Simulation summary

hexagonal lanthanum oxide, interstitial H atom adjacent to an O-site vacancy (Hᵢ–V(O)), charge +1, at a 6-fold site of O, D3d symmetry, local vibrational mode: the 2nd highest of 2, 2-fold degenerate by HSE06 at r2SCAN's lattice (remark: the H fills the vacancy) => harmonic vibrational frequency (70-site supercell, single k-point) 734 cm^-1
hydroxylated wurtzite ZnO(0001) (5.6 bridging OH/nm²), surface Zn atom (bonded to 3 O, and to Cl of the adsorbate; 1.3 Å below the adsorbate-free surface's top heavy atom; one of 2 alike) beside reacted TaCl5 (split into Cl4Ta (on O and Zn) and Cl (on Zn)), coverage 0.92 per nm² by HSE06 ΔSCF on r2SCAN+rVV10 geometries (remark: its lab check passed, but had no case like this; the slab has an unscreened polarization field; the slab's own field lowers the top's lines by roughly 0.2 eV against the substrate's; its calibration, in a metal, may not carry over; other products may be lower) => EB(Zn 2p3/2) (adsorbate-free surface E_vac = 0, calibrated to one experimental line) 1024.37 eV
H diffusion along the coincidence interface of Mo(110) with two sheets of graphene, matched at 16:22 surface cells, rotated by 6.2°, graphene strained by -0.1% and -2.6% by RPBE+D4 (remark: the same calculation in r2SCAN missed its lab check; an idealized interface; its electronic state is unsure; its dispersion energy is unsure) => substitutional H energy relative to the most stable H site there 1.61 eV, energy penalty for interstitial occupancy by H relative to its most stable state there 0.00 eV
the reaction SiBr2* → SiBr* + Br* on Si-terminated HfSi(210) (axes b < c < a) by optB88-vdW//rev-vdW-DF2 (remark: not checked against measurements) => energy of reaction with all species adsorbed separately -0.27 eV
Cl-terminated Si₀.₅Ge₀.₅(100)-(2×1) (one Cl per dimer atom), N atom (in C6H16NSi; bonded to 2 C and Si) of reacted SiH3(NiPr2) (split into C6H16ClNSi (with Cl from the slab, with no bond to the surface) and H (on Ge)), coverage 0.82 per nm² by r2SCAN ΔSCF on r2SCAN+rVV10 geometries (remark: its lab check passed, but had no case like this; one random arrangement of the alloy; other products may be lower) => EB(N 1s) (adsorbate-free surface E_vac = 0, calibrated to one experimental line) 403.28 eV
reaction Al(N(CH₃)₂)2(EtCp)* → Al(N(CH₃)₂)(EtCp)* + N(CH₃)₂* on Al/Ru-terminated RuAl(110) by rev-vdW-DF2 (remark: this method puts whole depositions too far uphill; an adsorbate's ring lies on the surface, and has nearly left its metal) => energy of reaction with all species adsorbed separately 0.54 eV
Si(110) slab with H atoms on the remaining surface sites, band of the symmetric Ge-H stretch of GeH3 bonded to Ge (2 modes per cell) at the reacting site after the step Ge2H6(g) → GeH3* + GeH3* (at two bonded surface atoms (bare Ge and bare Ge)), 1.3 nm² cell by r2SCAN+rVV10 (remark: not checked against measurements; the product may have lower forms) => IR band intensity per simulation cell (electric field along the surface normal) 69 km/mol
first transition state in the aqueous cleavage of the Si-O bond of Si(SiH3)3-OH (a cluster model of silicon) by water, 3 further explicit waters, in pure water, associative path; at this point: Si-O forms and H transfer by ωB97M-V/SMD//B3LYP-D4 => Si(central)–O(leaving) Wiberg index 0.51, IAO partial charge of the central Si 0.71 e, IAO partial charge of the leaving oxygen atom -0.91 e, Wiberg bond index (WBI) for the incipient Si–O bond 0.52